{"compound": "the reaction Ni(EtCp)2* + H* → Ni(EtCp)* + EtCpH* on Al/Ni-terminated NiAl(110)", "system": "EtCpH: 1-ethylcyclopentadiene", "method": "rev-vdW-DF2", "remark": "this method puts whole depositions too far uphill", "reaction energy (each species adsorbed separately) [eV]": -1.51}
{"compound": "elementary step HCl* + O* → OH* + Cl* on CoSi₂(110) with mixed Co/Si termination", "method": "r2SCAN+rVV10//rev-vdW-DF2", "remark": "not checked against measurements", "reaction energy (each species adsorbed separately) [eV]": -0.65}
{"compound": "reaction Al(Me-amd)(CH3)* → Al(Me-amd)* + CH3* on Ru(10-15)", "system": "Me-amd: N,N'-dimethylacetamidinate", "method": "RPBE//rev-vdW-DF2", "remark": "this method puts whole depositions too far uphill", "reaction energy (each species adsorbed separately) [eV]": -0.36}
{"compound": "splitting of surface-bound CCCC into 2 surface-bound C2 fragments on aluminum-terminated RuAl(100)", "method": "RPBE//rev-vdW-DF2", "remark": "not checked against measurements", "reaction energy (each species adsorbed separately) [eV]": 0.13}
{"compound": "MoOI₂(ads) → MoI₂(ads) + O(ads) on the Mo(111) surface", "method": "r2SCAN+rVV10//rev-vdW-DF2", "remark": "this method puts whole depositions too far uphill; a bond is so stretched that an adsorbate may be little more than its pieces", "reaction energy (each species adsorbed separately) [eV]": 0.08}
{"compound": "conversion of surface-bound Al(CH₃)₂ and WF₆ into surface-bound Al(CH₃)₂F and WF₅ on W(110)", "method": "rev-vdW-DF2", "remark": "this method puts whole depositions too far uphill; an adsorbed state has a lower form, perhaps behind a barrier; a bond is so stretched that an adsorbate may be little more than its pieces", "reaction energy (each species adsorbed separately) [eV]": -2.58}
{"compound": "reaction AlCpI2* → AlI2* + (Cp)* on Al-terminated θ-CuAl2(001)", "method": "rev-vdW-DF2", "remark": "this method puts whole depositions too far uphill; an adsorbate has partly split", "reaction energy (each species adsorbed separately) [eV]": -0.05}
{"compound": "decomposition of chemisorbed or physisorbed CH₃CHCHC to surface-bound CH₃CCHC and H on Ni/Si-terminated NiSi(111)", "method": "rev-vdW-DF2", "remark": "not checked against measurements", "reaction energy (each species adsorbed separately) [eV]": -0.41}
{"compound": "amorphous TiO₂ surface bearing 4.1 OH groups per nm²", "system": "reaction [C4H9S]* + Ru(tmm)(CO)3 → [C4H9S]Ru(tmm)(CO)2* + CO (Ru(tmm)(CO)3 = tricarbonyl(trimethylenemethane)ruthenium) at a full inhibitor layer of butanethiol (bound by BuSH + OH* → C4H9S* + H2O; 2.7 per nm²), 1.46 nm² cell", "method": "optB88-vdW//r2SCAN+rVV10", "remark": "not checked against measurements; one patch of a glass that a learned potential made", "reaction energy (from the separated reactants to the adsorbed products) [eV]": 0.24, "reaction energy (from the separated reactants to the separated products) [eV]": 0.26}
{"compound": "the reaction C2H2* → 2 CH* on Al-terminated γ-TiAl(110)", "method": "RPBE//rev-vdW-DF2", "remark": "not checked against measurements", "reaction energy (each species adsorbed separately) [eV]": -0.39}
{"compound": "decomposition of chemisorbed or physisorbed AlBrCl to surface-bound AlBr and Cl on Al/Sc-terminated Al₃Sc(111)", "method": "RPBE//rev-vdW-DF2", "remark": "this method puts whole depositions too far uphill", "reaction energy (each species adsorbed separately) [eV]": -0.09}
{"compound": "surface reaction SiBr₃N(CH₃)₂_ads → N(CH₃)₂_ads + SiBr₃_ads on C54 TiSi₂(111), Si termination", "method": "rev-vdW-DF2", "remark": "not checked against measurements", "reaction energy (each species adsorbed separately) [eV]": -0.73}
{"compound": "amorphous HfO₂ surface bearing 6.7 OH groups per nm²", "system": "reaction [I]* + HfCp(NMe2)3 → NMe2* + [I]Hf(C5H5)(NMe2)2 (HfCp(NMe2)3 = (cyclopentadienyl)tris(dimethylamido)hafnium) at a full inhibitor layer of iodoethane (bound by EtI → C2H5* + I*; 1.7 per nm²), 1.19 nm² cell", "method": "HSE06-D3(BJ)//r2SCAN+rVV10", "remark": "not checked against measurements; one patch of a glass that a learned potential made", "reaction energy (from the separated reactants to the adsorbed products) [eV]": -1.05}
{"compound": "amorphous Si₃N₄ functionalized with NH₂ (4.3/nm²) and NH (4.3/nm²)", "system": "etch step (*N)2SiF2 + HCl(g) → (*N)SiClF2 + *NH (HCl breaking the Si-N back bond; once the site has reacted with 1 HF), at the Si that starts bonded to F at 1.59, F at 1.61, N at 1.73 and N at 1.75 Å, whose 1.73 Å bond breaks, 1.16 nm² cell", "method": "r2SCAN+rVV10", "remark": "not checked against measurements; its edge-sharing tetrahedra may be unusually reactive; one patch of a glass that a learned potential made; one site of one small amorphous model; the surface is metastable, as it has a lower form", "reaction energy (from the separated reactants to the product) [eV]": 0.63}
{"compound": "hydroxylated wurtzite ZnO(10-10), with 3.0 terminal OH, 3.0 bridging OH and 3.0 H2O per nm²", "system": "reaction O-H* + ZrCl4 → O-ZrCl3* + HCl (first ligand exchange), 1.34 nm² cell", "method": "rev-vdW-DF2//r2SCAN+rVV10", "remark": "not checked against measurements", "reaction energy (from the separated reactants to the separated products, at the best site found) [eV]": -0.70}
{"compound": "BCl* → B* + Cl* on Cu(111)", "method": "r2SCAN+rVV10//rev-vdW-DF2", "remark": "not checked against measurements", "reaction energy (each species adsorbed separately) [eV]": 0.77}